According to HSE06 hybrid DFT, a (11-20) slab of CoCu3 [P-6m2, No. 187] (7.5 Å slab) has a theoretical electronic band gap of 0.0 eV.